First-principles data

Al monomer at a close-packed step on Cu(100) / PBEsol / E$_{step}$ − E$_{terrace}$ (adatom at the lower step edge): -0.498 eV